Simulation summary

r2SCAN+U predicts that ordered NiSn₀.₉₃₇₅Ge₀.₀₆₂₅O₃ (space group #146) has an elastic shear modulus of 83 GPa and an elastic modulus (E) of 217 GPa.
r2SCAN gives AcMg₆Au₄ (space group #187) an elastic shear modulus of 24 GPa and an elastic modulus (E) of 65 GPa.
r2SCAN predicts that Hf₂CS MAX phase has an elastic shear modulus of 132 GPa and an elastic modulus (E) of 320 GPa.
r2SCAN gives Zr4Zn2O (space group C2/m) an elastic shear modulus of 72 GPa and an elastic modulus (E) of 182 GPa.
r2SCAN gives Mg3Rh4As (space group Im-3m) an elastic shear modulus of 83 GPa and an elastic modulus (E) of 211 GPa.
r2SCAN gives rock-salt RbBr an elastic shear modulus of 7.1 GPa and an elastic modulus (E) of 18.2 GPa. As measured, it has a shear modulus of 6.46 GPa (rock salt, single crystal, 300 K, Hill average of measured single-crystal constants, ultrasonic pulse) and a Young's modulus of 17 GPa (polycrystal, 298 K).
r2SCAN predicts that NdMn₂Si₂ (space group #139) has an elastic shear modulus of 69 GPa and an elastic modulus (E) of 165 GPa.
r2SCAN+rVV10 predicts that FeCo4Al (space group C2/m) has an elastic shear modulus of 104 GPa and an elastic modulus (E) of 264 GPa.
r2SCAN predicts that ordered Ga₀.₈₇₅Al₀.₁₂₅Sb (space group #216) has an elastic shear modulus of 34 GPa and an elastic modulus (E) of 85 GPa.
r2SCAN predicts that ordered BeGeSb₀.₅P₁.₅ (space group #5) has an elastic shear modulus of 61 GPa and an elastic modulus (E) of 147 GPa.
r2SCAN gives Sb(BF₄)F₄ (space group #63) an elastic shear modulus of 4 GPa and an elastic modulus (E) of 11 GPa.
r2SCAN predicts that L21 Cu₂ZrIn has an elastic shear modulus of 56 GPa and an elastic modulus (E) of 148 GPa.